Simulation summary

We ran r2SCAN on LuGe2O5F (space group Pnma) and found that its bulk modulus B0 is 198 GPa.